Q: What does GGA-PBEsol give for USiSe (space group I4/mmm)?
A: The total magnetic moment per atom is 0.5 Bohr magnetons per atom.

Q: What does GGA-PBEsol give for the Si_As defect in Ta4InC2As (space group P-6m2) (1 in 4)?
A: The ΔE_sub is 0.3 eV.

Q: What does GGA-PBEsol give for the (001) surface of YAlO3 (space group Pnma) (10.3 Å film)?
A: The specific surface energy is 1.7 J/m^2.

Q: What does GGA-PBEsol give for the (100) surface plane of CaIrNiP2 (space group I-4m2) (5.9 Å film)?
A: The specific surface energy is 1.2 J/m^2.

Q: What does r²SCAN give for the neutral Li_i defect in Mg2Ge3O8 (space group P6_3mc) (26-atom cell, from the pure elements)?
A: The energy of formation is -0.2 eV.

Task: estimate the GGA-PBEsol result for the (010) surface plane of strontium tungstate (space group Cmc2_1) (14.5 Å film).
Answer: ionization potential 6.7 eV

Q: What does vdW-DF2 give for the (110) surface plane of Ru2NiGeSi2 (space group P4/mmm) (6.3 Å film)?
A: The D(E) averaged from about 0.2 eV below to about 0.2 eV above EF is 0.485 states/eV per atom.

Task: estimate the GGA-PBEsol result for the (11-20) surface plane of La6RhCo2 (space group P-31m) (3.5 Å film).
Answer: D(E) averaged from about 0.2 eV below to about 0.2 eV above EF 1.058 states/eV per atom

Task: estimate the GGA-PBEsol result for the (010) surface plane of YSeO3F (space group P2_1/m) (3.5 Å film).
Answer: calculated band gap Eg 3.8 eV

Q: What does MACE-MPA-0 (machine-learned potential) give for ZrFe4Si2 (space group P4_2/mnm)?
A: The elastic stiffness coefficient c44 is 116.3 GPa, the Poisson's ratio (Voigt–Reuss–Hill average) is 0.280, the isotropic aggregate VP is 6.348 km/s, the transverse sound velocity vt of the polycrystalline aggregate is 3.509 km/s and the Debye characteristic temperature from elastic data is 498.4 K.

Task: estimate the HISS result for Au substituting for Ge in Mn3Ge (space group Pm-3m) (1 in 8).
Answer: D(E) averaged from about 0.4 eV below to about 0.4 eV above EF 0.426 states/eV per atom, spin polarisation near the Fermi level -26.80 %, cell spin magnetic moment 83.51 μB and max. atomic spin moment ms 3.674 μB

Task: estimate the GGA-PBEsol result for the In_Tl defect in NaMoTl2F6 (space group Fm-3m) (1 in 6).
Answer: cell spin magnetic moment 9 μB and max. atomic spin moment ms 1.880 μB

Q: What does GGA-PBEsol give for Ti2Cr2CuTe8 (space group Imm2)?
A: The total magnetic moment per atom is 0.4 Bohr magnetons per atom.

Task: estimate the mTASK result for Be2Sn2P3As (space group C2).
Answer: calculated largest eigenvalue gap in the neighborhood of the Fermi level 1.485 eV and calculated ε(lowest unoccupied) − ε(highest occupied) 1.485 eV

Q: What does SevenNet-l3i5+D3(BJ) (machine-learned potential) give for LaYScAlO6 (space group R3)?
A: The bulk modulus is 148 GPa.

Task: estimate the r2SCAN-L result for Ti3Pt (space group Pm-3n).
Answer: D(E) averaged from about 0.4 eV below to about 0.4 eV above EF 1.248 states/eV per atom